We ran HSE06 hybrid DFT on a neutral missing silver atom (VAg) in Au5AgGa (P4/mmm) (28-atom supercell, referenced to the pure elements) (remark: doubtful: it includes the strain energy of another functional's geometry) and found that its formation energy E_f is 0.7 eV.

We ran PET-MAD-S 1.6 (machine-learned potential) on a neutral Sn vacancy (next to 3 Se) in Sn3Ge5Se5Te3 (Pm) (32-atom cell, from the pure elements) (remark: doubtful: it includes the strain energy of another functional's geometry) and found that its formation energy E_f is 1.6 eV.

We ran PET-OMat-S (machine-learned potential) on a neutral missing nickel atom (VNi) (next to 3 Fe, 5 Ni and 4 Pt) in Fe2Pt4Ni5 (C2/m) (33-atom supercell, referenced to the pure elements) and found that its formation energy E_f is 1.5 eV.

We ran rSCAN on a neutral missing silicon atom (VSi) (10-fold site) in ZrTiPt2Si2 (R3m) (24-atom supercell, referenced to the pure elements) (remark: doubtful: it includes the strain energy of another functional's geometry) and found that its formation energy E_f is 3.8 eV.

When neutral interstitial hydrogen (H_i) in MgZn6O7 (R3) (28-atom supercell, referenced to the pure elements) is calculated with SCAN (remark: doubtful: it includes the strain energy of another functional's geometry), the formation energy E_f is 1.7 eV.

We ran GGA-PBEsol on a neutral missing aluminum atom (VAl) (next to 4 Sb) in InAl3P2Sb2 (P3m1) (32-atom supercell, referenced to the pure elements) (remark: doubtful) and found that its formation energy E_f is 1.8 eV.

We ran AM05 on a neutral S interstitial in CdZn5S5Se (Cm) (36-atom cell, from the pure elements) (remark: doubtful: it includes the strain energy of another functional's geometry) and found that its formation energy E_f is 1.5 eV.

When a neutral missing tungsten atom (VW) (site 2 of 3) in W3Rh5 (Amm2) (32-atom supercell, W-rich conditions) is calculated with HSE06 hybrid DFT (remark: doubtful: it includes the strain energy of another functional's geometry), the formation energy E_f is 2.1 eV.

We ran SevenNet-l3i5 (machine-learned potential) on a neutral missing ruthenium atom (VRu) (14-fold site) in Ta4WRu3 (I4/mmm) (32-atom supercell, referenced to the pure elements) and found that its formation energy E_f is 1.8 eV.

When a neutral gold interstitial (Au_i) in Ca3Au4Zn2In2 (P-3m1) (33-atom supercell, referenced to the pure elements) is calculated with N12 (remark: doubtful: it includes the strain energy of another functional's geometry), the formation energy E_f is -0.6 eV.

We ran PET-MAD-S 1.6 (machine-learned potential) on a neutral lead-on-tellurium antisite defect (PbTe) (next to 1 Mg, 2 Pb and 3 Sn) in MgPbSn2Te4 (P2/m) (32-atom supercell, referenced to the pure elements) and found that its formation energy E_f is 1.8 eV.

When a neutral missing sulfur atom (VS) in Al2S2Se (I4_1md) (40-atom supercell, referenced to the pure elements) is calculated with PET-MAD-S 1.6 (machine-learned potential), the formation energy E_f is 3.9 eV.

We ran GGA-PBEsol on a neutral missing nickel atom (VNi) (site 2 of 4) in Ni9Sn2Sb (I4/mmm) (48-atom supercell, referenced to the pure elements) and found that its formation energy E_f is 0.7 eV.

We ran GGA-PBEsol on a neutral aluminum interstitial (Al_i) in YPdAl (Pnma) (24-atom supercell, referenced to the pure elements) and found that its formation energy E_f is 2.0 eV.

We ran TM on a neutral missing oxygen atom (VO) (site 2 of 8) in Cd3Ga2HfO8 (Cm) (28-atom supercell, referenced to the pure elements) (remark: doubtful: it includes the strain energy of another functional's geometry) and found that its formation energy E_f is 4.9 eV.

We ran HSE06 hybrid DFT on a neutral missing zinc atom (VZn) (site 2 of 3) in Sr2Zn4InAl3 (P-4m2) (30-atom supercell, referenced to the pure elements) (remark: doubtful: it includes the strain energy of another functional's geometry) and found that its formation energy E_f is 1.2 eV.